DFT results

| Crystal | Symmetry | Method | Result |
|---|---|---|---|
| ScMgNi | Cmcm, No. 63 | r2SCAN | crystallographic density Dx 3.82 g/cm³; energy relative to the most stable decomposition products -1 meV atom⁻¹; cohesive energy per atom 3.78 eV per atom; DOS(EF) 0.63 per eV per atom |
| NiRuGa2 | Fm-3m | PBE | crystallographic density Dx 9.39 g/cm³; energy relative to the most stable decomposition products 39 meV atom⁻¹; cohesive energy per atom 4.50 eV per atom; DOS(EF) 0.48 per eV per atom |
| Ni4H | Pm-3m | r2SCAN | net spin moment 0.48 Bohr magnetons per atom |
| LiCo(SO₄)₂ | C2/m, No. 12 | PBE+U | net spin moment 0.00 Bohr magnetons per atom |